DFT results

1. Mg4Ta6Mo6InGeC9 (Cm), (001) surface: the study of adsorption in HSE06+D4 (starting from r²SCAN's structures) (remark: on one of two sides that nearly tie) O* adsorption energy ΔE_ads (hybrid DFT, HSE06+D4) -0.69 eV, HSE06+D4 adsorption energy difference (C minus O) 3.83 eV
2. hexagonal Zr4Ti3Ge2C6 (P63/mmc): PBEsol bulk modulus B0 195 GPa